Calculated properties

Ir4PtAl5 (P4/mmm) / r²SCAN+SOC / near-Fermi-level density of states (DOS, window half-width ≈ 0.2 eV): 0.169 states/eV per atom